formula	symmetry	functional	result
C16H8Cl2N6NiO4	P-1, No. 2	r2SCAN+rVV10	energy above hull (E_hull) 230 meV atom⁻¹; cohesive energy (E_coh) 5.39 eV atom⁻¹; volumetric mass density 2.13 g/cm3
CuAu4Zn5	P4/mmm	r²SCAN	absorptive part of the interband relative permittivity at 3 eV 11; absorptive part of the interband relative permittivity at 5 eV 3.8
BaSrPdCu	R3m	r2SCAN+rVV10	hyperbolic bandwidth 0.00 eV; average interband ε₂ between 800 and 2500 nm 21
BaYMg4	F-43m	r²SCAN	Ba-5d N(EF) per eV per Ba atom 0.84; Y-4d N(EF) per eV per Y atom 1.55
Sr2Fe2O5	Pbam	r2SCAN+U shifted to the HSE06 gap	refractive index na at 589 nm 2.15; refractive index nb at 589 nm 2.17; real part of the refractive index for E ∥ c at 589 nm 2.23
AgGa2Zn	C2/c, No. 15	r²SCAN	4p orbital population per Ga atom (occupied states) 2.4; occupied Ga 4p band centre relative to EF -3.91 eV
Ru4SnY5	P4/mmm, No. 123	r²SCAN	plasma frequency 4.99 eV; Fermi velocity vF (rms) 6.72 ×10⁵ m/s; product of electrical resistivity ρ and carrier mean free path λ 13.9 ×10⁻¹⁶ Ω m²; lowest plasma frequency ωp 3.11 eV; maximum plasma frequency 5.71 eV; resistivity scaling figure of merit ρλ for the best axis 10.7 ×10⁻¹⁶ Ω m²
CoH5Zr2	P4/ncc, No. 130	r²SCAN	bare conduction-electron plasma energy Ep 2.84 eV; lowest bare plasma energy over all polarisations 2.67 eV; lowest volume plasmon energy Ep 19.47 eV; fraction of incident sunlight absorbed by an opaque specimen 49 %; luminous transmittance of a 10 nm thick film 25 %; hyperbolic bandwidth 0.00 eV
SrAu5Ga2	Immm	r²SCAN	density of states at the Fermi energy 0.36 per eV per atom
Na2TlAsBr6	R3	r2SCAN + spin-orbit coupling	spin-orbit-induced spin splitting in the valence band 5 meV; spin-splitting parameter α of the valence band 0.17 eV Å; conduction-band spin splitting Δc 49 meV; spin-splitting coefficient α for conduction electrons 0.54 eV Å
AlGa2O6Sc	C2/c, No. 15	HSE06	theoretical band-gap energy 5.0 eV
C2H8Cl3CuN	P-1, No. 2	r2SCAN+rVV10	elastic modulus c44 11.1 GPa; elastic modulus c55 8.1 GPa; elastic modulus c66 10.3 GPa; elastic modulus c14 -2.9 GPa; elastic modulus c15 0.3 GPa; elastic modulus c16 -1.4 GPa